InGaZnO4 in a low-density amorphous state at 5.53 g/cm³, O atom (bonded to 1 In, 2 Ga and 1 Zn; 3.51 Å from the defect) at an O vacancy (charge 0; the missing O was bonded to 2 In and 1 Ga; nearest metals In at 1.5 Å, Ga at 1.7 Å, In at 2.5 Å, Zn at 3.2 Å and In at 3.5 Å) by LAK on r²SCAN geometries (remark: such values missed their lab check; a learned potential made the glass) => NQCC C_Q for ¹⁷O -3.34 MHz